Computed values

isolated Sb adatom on the clean p(2×2) buckled-dimer Si(100) surface | HSE06+D3(BJ)//r2SCAN+rVV10 (remark: not checked against measurements; the adatom is metastable, as it's lower once it enters or rearranges the surface; D3's coefficients switch near this geometry) | adsorption energy relative to the free atom (negative = bound) -3.031 eV
tetragonal SrTiO3 [I4/mcm], Rh_Ti, net spin 1 μB at charge 0 and 0 μB at charge -1 | HISS (remark: depends on the cell's size; may include a distortion of the host itself; this method missed its lab check) | acceptor ionization energy (-/0) 1.57 eV | (-/0) defect level below the bottom of the conduction band 2.49 eV
amorphous In-Ga-Zn-O (In:Ga:Zn = 2:3:1), O atom (of a hydroxyl; neighbours Ga at 1.90 Å (which has 5 O), In at 2.22 Å (6 O), In at 2.54 Å (4 O); H at 0.977 Å; 0.98 Å from the defect) at interstitial H (charge -1; as a hydroxyl; nearest metals Ga at 2.3 Å, In at 2.7 Å, In at 2.8 Å, In at 3.1 Å and Ga at 3.2 Å) | LAK ΔSCF on r2SCAN geometries (remark: a learned potential made the glass; it may ionize in a larger cell; metals trap two of the electrons, and in HSE06 such forms are almost never as stable as charge +1; without the cell's charged background, about 0.2 eV higher per unit of positive charge) | O 1s chemical shift in binding energy, referenced to the average of all O sites in the defect-free film 1.78 eV
amorphous In-Ga-Zn-O (In:Ga:Zn = 1:3:6), O atom (of those within 4 Å) whose 1s level changes most at an O vacancy (charge +2) | LAK with a full core hole on r2SCAN geometries (remark: such values missed their lab check; a learned potential made the glass; some sites aren't minima in HSE06; most sites include a lasting rearrangement of the glass) | ⟨E_onset⟩ of O K-edge XAS over the 3 sites bound to 1 Ga and 2 Zn (σ = 0.25 Mb, 1 eV smearing, energy scale set by the measured ZnO peak) 531.76 eV | ⟨E_onset⟩ of O K-edge XAS over the 6 sites bound to 1 Ga and 3 Zn (σ = 0.25 Mb, 1 eV smearing, energy scale set by the measured ZnO peak) 532.23 eV | onset energy E_onset of the O K absorption edge at 0.25 Mb (average of the 4 sites with a first coordination shell of 1 In, 1 Ga and 1 Zn, 1 eV broadening, calibrated against the measured ZnO peak) 531.56 eV | onset energy E_onset of the O K absorption edge at 0.25 Mb (average of the 7 sites with a first coordination shell of 1 In, 1 Ga and 2 Zn, 1 eV broadening, calibrated against the measured ZnO peak) 532.20 eV | ⟨E_onset⟩ of O K-edge XAS over the 3 sites bound to 1 In and 3 Zn (σ = 0.25 Mb, 1 eV smearing, energy scale set by the measured ZnO peak) 531.70 eV | site-averaged O K-edge XANES onset energy (3 sites with 4 Zn nearest neighbors, 0.25 Mb cross-section criterion, 1 eV broadening, energy scale aligned with the measured ZnO peak) 531.90 eV
metal-ferroelectric-metal stack of (001)-oriented P4mm PbZr0.5Ti0.5O3 and Cr(001) electrodes at zero bias, 17 cation planes thick, ending in (Zr,Ti)O2, ordered alloy, bcc Cr strained to fit the film, abrupt single-domain model | r2SCAN+rVV10 (remark: this method missed its lab check; carriers spilled into the film in r2SCAN+rVV10, so barriers and fields reflect a pinned band edge, not the interface; includes any change in the interface's bonding) | ΔΦB for electrons (P away from electrode − P toward electrode) 0.72 eV | effective charge-screening length l_eff 0.040 angstrom
beta-Ga2O3 [C2/m], V_O–Ca_Ga center, charge +3, spin 1, on the Ga site with 4 O at a mean 1.84 Å and the O site with 3 Ga at a mean 1.91 Å, about C1 symmetry, nucleus: O with 3 Ga at 1.84 to 1.98 Å, 2.55 Å from the atom with the most spin | r2SCAN on HSE06 geometries | oxygen-17 quadrupole coupling constant (QCC) 2.69 MHz | Voronoi atomic spin population ρ 0.154 electrons
reaction Ir(EtCp)(cod)(g) + 30 HCOOH(g) → Ir(s) + 45 CO(g) + 51/2 H2(g) + 15 H2O(g), cod: 1,5-cyclooctadiene | RPBE//rev-vdW-DF2 (remark: this method missed its lab check, putting depositions too far uphill) | E_elec(products) − E_elec(reactants) 40.57 eV | free energy of reaction, ΔGr, at 200 °C and a partial pressure of 1 bar for each gas -4.33 eV | free energy of reaction, ΔGr, at 300 °C and a partial pressure of 1 bar for each gas -12.06 eV | free energy of reaction, ΔGr, at 400 °C and a partial pressure of 1 bar for each gas -19.82 eV
O vacancy near the a-Al2O3/ZnO(11-20) interface, 5.5 Å into the ZnO from interface 1, total charge 0, reaction: the O vacancy + H2 → 2 H on its cations | HSE06 (remark: one path at one site in one model; not checked against measurements) | activation barrier in the forward direction 0.51 eV | activation energy for the reverse reaction, Ea,r 1.62 eV | reaction energy, ΔE -1.11 eV